Computed values

Q: What does r²SCAN+U give for GdMn3O12V4 (space group #148)?
A: The T_Curie is 328 K, the magnetic transition temperature (MFA) is 488 K, the Weiss temperature is 269 K, the bandwidth of the spin-wave dispersion is 225 meV, the spin stiffness D is 88 meV Å² and the A_exch is 4.6 pJ/m.

Q: What does r2SCAN give for Ba2HfIrO6 (space group R-3m)?
A: The T_Curie is 214 K, the magnetic transition temperature (MFA) is 308 K, the Weiss temperature is 272 K and the bandwidth of the spin-wave dispersion is 272 meV.

Task: estimate the r2SCAN result for CaLa2IrO6 (space group P21/c).
Answer: T_Curie 11 K, magnetic transition temperature (MFA) 14 K, Weiss temperature 14 K, bandwidth of the spin-wave dispersion 13 meV, spin stiffness D 36 meV Å² and A_exch 0.10 pJ/m

Q: What does r2SCAN give for V4Ru5In (space group P4/mmm)?
A: The T_Curie is 214 K, the magnetic transition temperature (MFA) is 266 K, the Weiss temperature is 263 K and the bandwidth of the spin-wave dispersion is 421 meV.

Task: estimate the r²SCAN+U result for CrO8P2Sr (space group #2).
Answer: T_Curie 4.7 K, magnetic transition temperature (MFA) 25 K, Weiss temperature 25 K, bandwidth of the spin-wave dispersion 13 meV, spin stiffness D 5.2 meV Å² and A_exch 0.03 pJ/m